[HSE03] monoclinic ordered CuIn0.25Ga0.75O2 [#10], Al incorporated on the Ga sublattice (Al_Ga) (site 1 of 3), on 1 of 6 sublattice sites: calculated widest gap near the Fermi level = 2.004 eV, calculated gap between filled and empty levels = 2.004 eV
[HSE06@PBE] rhombohedral ordered Cd0.5Zn0.5Se(11-20) surface [#160], 6.2 Å thick layer: electron affinity = 3.69 eV
[r2SCAN] monoclinic CdZn5Se5Te [#8], neutral native Se interstitial (Se_i), 36-atom supercell: largest shift of a host atom = 1.049 Å
[HSEsol] LiCrPBr [P3m1], (11-20) surface, 7.0 Å film: calculated band gap = 0.89 eV
[PBE] B2 CoFe [Pm-3m], (110) surface, 5.9 Å film: work function = 4.87 eV
[PBEsol] arsenopyrite-type CoSb2(001) surface, 8.6 Å thick layer: calculated band gap = 0.00 eV [experiment: bulk CoSb2 (P21/c): band gap = 0.17 eV (thermal gap)]
[r2SCAN] MoP [P-6m2], (11-20) surface, 6.4 Å film: mean distance to the nearest neighbour = 2.402 Å, distance between the film's outermost nuclei = 5.077 Å, shortest distance between two atoms = 2.366 Å
[PBEsol] CdCoSn2O6 [R3]: density of states within about 0.4 eV of the Fermi level = 0.274 states/eV per atom, spin polarisation near the Fermi level = -95.64 %, largest spin moment on one atom = 2.538 μB, energy of mixing from CoSnO3 and CdSnO3 in the R-3 structure = 15.70 meV/atom
[MS2] trigonal Te(0001) surface [#152], 11.9 Å thick layer (remark: doubtful: the gap is so narrow that the bands may be crossed or inverted): calculated smallest direct gap = 0.645 eV [experiment: bulk Te (P3121): band gap = 0.33 eV (298 K)]
[PBE] hexagonal ordered Sn0.5Ge0.5(0001) surface [#187], 7.0 Å layer with hydrogen surface passivation: ionization potential = 4.42 eV
[PBE] Nb2O5 [Pmmn], (010) surface, 12.9 Å film: surface energy = 0.59 J/m2
[CHGNet 0.3.0 (machine-learned potential)] rhombohedral CoPd(11-20) surface [#166], 5.4 Å thick layer: surface energy = 1.27 J/m2
[LDA] tetragonal SiS2 [I-42d], (110) surface, 13.3 Å film: ionization potential = 6.83 eV
[PBEsol] Ta2WSi6 [C222]: lattice constant a = 4.696 Å, lattice constant b = 8.209 Å, lattice constant c = 6.517 Å, density = 9.441 g/cm³, mean distance to the nearest neighbour = 2.545 Å, shortest distance between two atoms = 2.530 Å
[HSE06@PBE] monoclinic CdHgZnTe3(010) surface [#8], 9.2 Å thick layer: calculated band gap = 1.78 eV
[rev-vdW-DF2] monoclinic ordered SnSe0.625S0.375 [#8]: mean distance from S to its 3 nearest neighbours = 2.688 Å, mean distance from Se to its 3 nearest neighbours = 2.811 Å
[r2SCAN+D3(BJ)] monoclinic HfZr2TaS8 [#3], two-dimensional structure, 2L: work function = 5.34 eV
[SevenNet-0 (machine-learned potential)] trigonal TiCoNi2Al2 [#156]: bulk modulus = 175 GPa
[HSE06] rhombohedral ordered Cd0.5Hg0.5S0.5Se0.5(11-20) surface [#160], 8.6 Å thick layer: calculated band gap = 1.82 eV
[PBE] tetragonal SiC3 [#115] (remark: doubtful: the cell and its end members may not have kept one structure): energy of mixing from C and Si in the Fd-3m structure = 390.1 meV/atom
[PBEsol] monoclinic Sc4In3N7 [#12], Sn incorporated on the In sublattice (Sn_In) (site 1 of 2), on 1 of 6 sublattice sites (remark: doubtful: it includes the strain energy of another functional's geometry): substitution energy = 0.81 eV
[PBE] WMoCuAl5 [P4/mmm], neutral Cu vacancy, 32-atom cell, from the pure elements (remark: doubtful: it includes the strain energy of another functional's geometry): formation energy = 1.27 eV
[r2SCAN] orthorhombic Hf2NbTi2C5(010) surface [#44], 8.9 Å thick layer: work function = 3.95 eV
[revPBE] orthorhombic TaVO5(100) surface [#31], 5.6 Å thick layer: calculated band gap = 1.52 eV